BaSrHfZrO6 (space group P4/nmm) / DFT-PBE (remark: doubtful: it includes the strain energy of another functional's geometry) / energy of formation -3.49 eV/atom
monoclinic Ga<sub>2</sub>AlInP<sub>4</sub> (space group Pm) / DFT-PBEsol / energy of formation -0.37 eV/atom